Simulation summary

r²SCAN gives K2Te2O7 (Imma) a formation energy of -1.36 eV per atom.
r²SCAN predicts that tetragonal Ba2SrGe2 (barium strontium germanide) (P4/mbm) has a formation energy of -0.60 eV per atom.
r²SCAN predicts that tetragonal intermetallic MgAg2Au (I-4m2) has a formation energy of -0.26 eV per atom.
r²SCAN gives Rh2CrGa (Fm-3m) a formation energy of -0.49 eV per atom.